DFT results

Formula, Space group, System, Functional, Remark, Result
intermetallic Zr4Ru (110), "I4/m, no. 87", 11.0 Å thick layer, DFT-HSE06, -, work function 3.6 eV
intermetallic Mn4RhCo3, "I4/mmm, no. 139", "neutral Co-on-Rh antisite defect, 32-atom simulation cell, with respect to the elemental phases", PET-OMat-S (machine-learned potential), -, formation energy 0.2 eV
barium magnesium bismuth fluoride BaMgBiF, "P4/nmm, no. 129", "(100) slab, 11.6 Å thick layer", DFT-r2SCAN, -, electron affinity 2.3 eV
intermetallic NbMo7, "P4/mmm, no. 123", "vanadium replacing Nb, 1-in-4 replacement", r2SCAN+SOC, doubtful: it includes the strain energy of another functional's geometry, energy of substitution 0.0 eV
ordered InTe0.25Se0.375S0.375, "Pm, no. 6", -, GW (G0W0 from r2SCAN), -, calculated widest band gap in the vicinity of the Fermi level 1.271 eV; calculated occupied-unoccupied gap 1.271 eV
intermetallic Ta4CdRh11, "P4/mmm, no. 123", dopant pair: middle, DFT-r2SCAN, doubtful, pair interaction energy E_int (negative values indicate attraction) 0.045 eV
hafnium titanium chromium carbide Hf2TiCrC4, "C2/m, no. 12", -, DFT-r2SCAN, -, density of states within about 0.2 eV of the Fermi energy 0.261 states/eV per atom; spin polarisation of the electronic states near the Fermi level 53.36 %; isotropic shear modulus μ (Hill approximation) 172.3 GPa; Young's modulus E in the Hill approximation 417.4 GPa; largest atomic spin magnetic moment 2.013 Bohr magnetons; isotropic Poisson ratio (VRH) 0.211
InAsO4, Cmcm, "neutral In vacancy, 36-atom cell, from the pure elements", MACE-MPA-0 (machine-learned potential), -, formation energy 8.6 eV
intermetallic MnAl5 (10-10), "P6_322, no. 182", 8.2 Å thick layer, DFT-PBEsol, doubtful, work function 4.2 eV
3R-LaCuO2, -, "Pt replacing Cu, 1-in-8 replacement", DFT-PBEsol, -, length of lattice vector a 3.838 Å; c lattice constant 16.77 Å; average nearest-neighbor distance at the 2-coordinate dopant site 1.913 Å; volume change per atom 0.625 %
intermetallic TiCoCuSn, "F-43m, no. 216", -, r2SCANh, doubtful, calculated widest band gap in the vicinity of the Fermi level 0.494 eV; calculated occupied-unoccupied gap 0.494 eV
MnCu2Zn6, C2/m, "(010) surface, 7.6 Å film", vdW-DF-cx, not the ground state, work function 4.0 eV
Ca2CoC2N2, "C2/c, no. 15", "Cu replacing Co, 1-in-4 replacement", DFT (LDA), -, density of states within about 0.4 eV of the Fermi energy 0.245 states/eV per atom
BeCN2, -, "(100) surface slab, thickness ≈ 9 Å, indices referred to the ordered cell, Si substituted for the outermost C", DFT-HSE06, -, ionization potential (IP) 5.5 eV
gold tantalum selenide Au3TaSe4, "P-43m, no. 215", "vanadium replacing Ta, 1-in-4 replacement", DFT-PBEsol, -, energy of substitution 0.6 eV
TiMnCoGe, F-43m, "neutral Ge-on-Co antisite, 32-atom cell", optPBE-vdW, doubtful, total spin moment per cell 0.991 Bohr magnetons; largest atomic spin magnetic moment 0.152 Bohr magnetons